First-principles data

Y<sub>6</sub>Cu<sub>11</sub>O<sub>24</sub> (P-1)
functional: Boltzmann equation in r2SCAN+U
remark: without scattering by spins
ratio of maximum to minimum directional lattice thermal conductivity at room temperature from the Boltzmann transport equation with r2SCAN+U: 1.38
lattice thermal conductivity along the least conductive direction at room temperature (BTE, r2SCAN+U): 9.78 W/mK
κ<sub>l</sub>,avg at room temperature from r²SCAN+U: 11.7 W/mK

MgVO<sub>2</sub> (I4<sub>1</sub>/amd)
functional: Boltzmann equation in r2SCAN+U
remark: without scattering by spins
ratio of maximum to minimum directional lattice thermal conductivity at room temperature from the Boltzmann transport equation with r2SCAN+U: 1.04
lattice thermal conductivity along the least conductive direction at room temperature (BTE, r2SCAN+U): 32.64 W/mK
κ<sub>l</sub>,avg at room temperature from r²SCAN+U: 33.4 W/mK

Ni9O10 (P-1)
functional: Boltzmann equation in r2SCAN+U
remark: without scattering by spins
ratio of maximum to minimum directional lattice thermal conductivity at room temperature from the Boltzmann transport equation with r2SCAN+U: 1.28
lattice thermal conductivity along the least conductive direction at room temperature (BTE, r2SCAN+U): 10.48 W/mK
κ<sub>l</sub>,avg at room temperature from r²SCAN+U: 12.2 W/mK